formula, space group, system, method, remark, result, experiment
CaHf2O5, Cmcm, lattice fixed to that of CaTi2O5, mBJ, -, computed band gap 6.6 eV, -
Sr2MgReO6, Fm-3m, "+1.2% shear, axes [001] and [110]", GGA-PBE, -, average nearest-neighbor distance 2.120 Å; smallest first-neighbour distance of strontium 2.804 Å; distance from Sr to its farthest first-shell neighbor 2.835 Å, -
TiSiO4, F-43m, -, GGA-PBE, -, Poisson's ratio (Voigt–Reuss–Hill average) 0.392; longitudinal wave velocity of the polycrystalline aggregate 8.856 km/s; transverse acoustic velocity vT in polycrystalline form 3.732 km/s; Debye temperature from elastic constants 456.4 K, -
germanium carbide (GeC), Imm2, -, r2SCAN+D3(BJ), -, cell volume per atom 15 A^3/atom, -
MgV2O4, Cmcm, -, GGA-PBE, -, crystal density 4.688 g/cc; average nearest-neighbor distance 2.006 Å; a-axis lattice constant 2.823 Å; length of lattice vector b 9.638 Å; unit-cell parameter c 9.904 Å; smallest separation between any vanadium atom and another atom 1.966 Å, "MgV2O4 (spinel, Fd-3m): density 4.246 g/cm³ (X-ray density)"
ordered BeZn0.5Cd1.5Se3, P1, -, WC, -, hole effective mass mh* harmonically averaged over directions 0.267 m_0, -
1T-hafnium diselenide, P-3m1, (0001)-plane biaxial strain: -0.8%, PBE+D3(BJ), -, cell volume per atom 24 A^3/atom, -
MoSTe, R3m, (0001)-plane biaxial strain: -1.5%, PBE+D3(BJ), -, strain along the (0001) plane normal 0.972 %, -
ordered InSb0.75P0.25, P-43m, -, r2SCAN meta-GGA, without LO-TO splitting, highest optical phonon frequency at Γ 274 cm^-1, -
ZrGeSi, C2/c, -1.2% uniaxial strain along [001], GGA-PBEsol, -, computed band gap 0.0 eV, -
Mg2CdZn3Te6, P3m1, -, PET-MAD-S 1.6 (machine-learned potential), -, C44 14.08 GPa, -
ordered GeS0.25Se0.25Te0.5, C2/m, -, MACE-MPA-0 (machine-learned potential), -, formation energy from the elements -0.1 eV/atom, -
ordered LiTa0.5Nb0.5O3, Pmm2, -, GGA-PBEsol, doubtful, electron effective mass 0.47 m_0, -
ordered HfS0.5SeTe0.5, Cm, -, PBE+D3(BJ), -, cell volume per atom 25 A^3/atom, -
Cs2AuInI6, P4/mmm, -, GGA-PBE, -, a-axis lattice constant 5.982 Å; unit-cell parameter c 12.10 Å; crystal density 5.135 g/cc; average nearest-neighbor distance 3.200 Å, -
MgZnSSe, P3m1, -, r2SCAN meta-GGA, -, computed minimum direct band gap 2.373 eV, -
ordered Ga0.5In0.5As0.5Sb0.5, R3m, -, GGA-PBE, -, cell volume per atom 30 A^3/atom, -
β-beryllium oxide, -, (001)-plane biaxial strain: -2%, GGA-PBEsol, -, a-axis lattice constant 4.522 Å; unit-cell parameter c 2.720 Å; crystal density 2.987 g/cc; average nearest-neighbor distance 1.610 Å; smallest first-neighbour distance of oxygen 1.610 Å; distance from O to its farthest first-shell neighbor 1.653 Å, "unstrained BeO (rutile, P42/mnm): density 2.69 g/cm³ (high-temperature form, above about 2050 C); unstrained BeO (β, P42/mnm): a = 4.75, c = 2.74 Å (high-temperature phase, prepared at 2100 C, X-ray diffraction)"
ordered Sr0.5Ca0.5H2, Pmn2_1, -, PBEsol+D3(BJ), -, hole effective mass mh* harmonically averaged over directions 2.376 m_0, -
2H-gallium antimonide, -, -, GGA-PBEsol, -, cell volume per atom 29 A^3/atom, -
MnFe5Co, Cm, (100)-plane biaxial strain: +0.5%, SevenNet-l3i5 (machine-learned potential), -, cell volume per atom 11 A^3/atom, -
ordered Sc0.5In0.25Al0.25N, P2/m, (001)-plane biaxial strain: -1.5%, DFT-LDA, -, minimum optical phonon frequency ω_min at the Γ point (imaginary modes negative) 159.6 cm^-1, -
germanium telluride (GeTe), -, 2D sheet, GGA-PBEsol, -, computed minimum direct band gap 0.774 eV, -
zinc selenide (ZnSe), -, "ε_biax = -2.25% in the (110) plane, all other strains zero", Stillinger-Weber (force field), -, E(ε) − E(0) 10.75 meV per atom; avg. in-plane stress (+ = tension) -3.602 GPa, -
ordered In0.4Ga0.6P, R3m, -, GGA-PBEsol, -, electron effective mass 0.11 m_0, -
HgAl5, P-6m2, -, r2SCAN meta-GGA, -, cell volume per atom 18 A^3/atom, -
CdMnSe2, C2/m, (010)-plane biaxial strain: -1%, PET-OMat-S (machine-learned potential), -, cell volume per atom 22 A^3/atom, -
Pd2Au, Immm, "+4.5% shear, axes [100] and [010]", EAM (force field), -, minimum optical phonon frequency ω_min at the Γ point (imaginary modes negative) 85.40 cm^-1, -
ordered Ge0.5Si0.5O2, Fmmm, lattice fixed to that of SnSiO4, GGA-PBE, -, computed band gap 1.4 eV, -
Zn2Ga3AlO8, R-3m, -, GGA-PBEsol, -, computed minimum direct band gap 2.917 eV, -
TiPtSiGe, Pmc21, +4.5% biaxial strain in the (001) plane, PET-OMAD-S (machine-learned potential), doubtful: it relaxed to a cell whose proportions differ from the given one's by over 8%, cell volume per atom 16 A^3/atom, -
Ga3P2As, P3m1, "uniaxially strained by +2.25% along [0001], zero transverse strain", PET-OMat-S (machine-learned potential), without LO-TO splitting, highest optical phonon frequency at Γ 339 cm^-1, -